| crystal | symmetry | case | functional | remark | K (= Z*w·ρ, j ∥ jump direction, negative along the electron flow) [μΩ-cm] |
|---|---|---|---|---|---|
| PtAl | P2_13, cubic | migration of a lattice Al atom into a neighboring V_Al site, migration path of 3.02 Å, initial-to-final site vector (-0.19, 0.31, 0.5) in crystal coordinates | PBEsol + a wind-force scattering model | the same calculation in r2SCAN missed its lab check; its sign is often wrong in transition metals | -24 |
| Al3Y | P63/mmc | jump of one host Al atom into a neighboring Al vacancy, 2.74 Å jump with fractional vector -0.43, -0.43, 0 | r²SCAN + a wind-force scattering model | this method missed its lab check; its sign is often wrong in transition metals | -86 |
| gold | Fm-3m, cubic | W solute–vacancy exchange jump into a neighboring Au site, migration path of 2.92 Å, initial-to-final site vector (0, 0.5, 0.5) in crystal coordinates | r²SCAN + a wind-force scattering model | this method missed its lab check; the functionals differ widely; not relaxed in its magnetic state; may depend on the cell's size | -522 |
| AuAl | P21/m | jump of one host Au atom into a neighboring Au vacancy, 2.96 Å jump with fractional vector 0.38, -0.5, 0.04, from the 2e Au site whose nearest neighbor is Al at 2.61 Å to an equivalent one, cell with β = 92° | RPBE + a wind-force scattering model | the same calculation in r2SCAN missed its lab check | -255 |
| columbium | Im-3m, cubic | Ge solute–vacancy exchange jump into a neighboring Nb site, migration path of 2.86 Å, initial-to-final site vector (0.5, 0.5, 0.5) in crystal coordinates | LAK + a wind-force scattering model | the same calculation in r2SCAN missed its lab check; its sign is often wrong in transition metals | 76 |
| hafnium disilicide | Cmcm, orthorhombic | migration of a lattice Hf atom into a neighboring V_Hf site, migration path of 3.58 Å, initial-to-final site vector (0, -0.21, -0.5) in crystal coordinates | PBEsol + a wind-force scattering model | the same calculation in r2SCAN missed its lab check; another atom leaves its site on the way; its sign is often wrong in transition metals | 59 |
| metallic silver | Fm-3m, cubic | Mn solute–vacancy exchange jump into a neighboring Ag site, migration path of 2.9 Å, initial-to-final site vector (0, 0.5, 0.5) in crystal coordinates | r²SCAN + a wind-force scattering model | this method missed its lab check | -74 |
| elemental ruthenium | P6_3/mmc, hexagonal | Ta solute–vacancy exchange jump into a neighboring Ru site, migration path of 2.64 Å, initial-to-final site vector (0.33, 0.67, 0.5) in crystal coordinates | LAK + a wind-force scattering model | the same calculation in r2SCAN missed its lab check; its sign is often wrong in transition metals | 129 |